In the lab, TiO2 (anatase, I41/amd) shows a smallest direct gap of 3.5 eV. At the DFT-LDA level, baddeleyite-type TiO2 (P21/c) shows a computed min. direct gap of 2.226 eV. At the DFT (PBEsol) level, Mo4CoPtNi2 (P4/mmm, tetragonal) shows a theoretical density of 11.82 g cm⁻³, a mean nearest-neighbour distance of 2.608 angstrom, a lattice parameter a of 3.715 angstrom, a c-axis length of 7.686 angstrom and an average distance from the Mo site to its 12 nearest neighbors of 2.658 angstrom.